At the r²SCAN+rVV10 level, Tl₂SmHoS₄ (P2/m, monoclinic) shows an electron effective mass for density of states calculations of 1.5 mₑ, a conduction-band effective DOS at 300 K of 4.8e+19 per cm³, an energy difference between the first and second conduction bands of 0.00 eV, a hole effective mass m_p* of 0.36 mₑ, a density of states effective mass of holes of 0.39 mₑ and a N_V (300 K) of 6.1e+18 per cm³.
According to r²SCAN+rVV10, LiTlPbCl₆ (P-31c, trigonal) has an electron effective mass for density of states calculations of 4.3 mₑ, a conduction-band effective DOS at 300 K of 2.3e+20 per cm³, an energy difference between the first and second conduction bands of 0.00 eV, a hole effective mass m_p* of 1.2 mₑ, a density of states effective mass of holes of 2.0 mₑ and a N_V (300 K) of 7.3e+19 per cm³.
According to r²SCAN+U, Na₂Fe(CO₃)(PO₄) (P2₁/m, monoclinic) has an electron effective mass for density of states calculations of 18 mₑ, a conduction-band effective DOS at 300 K of 1.9e+21 per cm³, a splitting between the lowest CB and the next like-spin CB of 0.03 eV, a density of states effective mass of holes of 19 mₑ, a N_V (300 K) of 2.1e+21 per cm³ and a VB1–VB2 splitting in the spin channel of the VBM of 0.01 eV.
According to r²SCAN+rVV10, CsK₂AsS₄ (I-42m, tetragonal) has an electron effective mass for density of states calculations of 0.93 mₑ, a conduction-band effective DOS at 300 K of 2.2e+19 per cm³, an energy difference between the first and second conduction bands of 2.14 eV, a hole effective mass m_p* of 5.4 mₑ, a density of states effective mass of holes of 7.5 mₑ and a N_V (300 K) of 5.2e+20 per cm³.